First-principles data

Formula	Space group	System	Functional	Optical absorption threshold at 10 per micron [eV]	Reflectance at 589 nm [%]	Optical constant n at 589 nm	Extinction coefficient k at 589 nm	Optical constant n at 193 nm	Extinction coefficient k at 193 nm
RbNiO6I	P312	at 4.5 GPa	DD-RSH-CAM	5.002	10.52	1.960	0.000	1.435	1.104
Sn4PbCdSe6	C2/m	-	TPSS	1.071	57.24	5.041	3.265	1.259	1.543
Zn4Cd2Mg6Te3Se9	No. 6	at the lattice parameters of Mg6Cd2Zn4Te3S9	PBEsol	2.774	25.01	2.992	0.153	1.951	2.238
silver antimony sulfide	No. 62	-	r2SCAN+D3(BJ)	2.034	38.39	4.180	0.556	1.749	1.819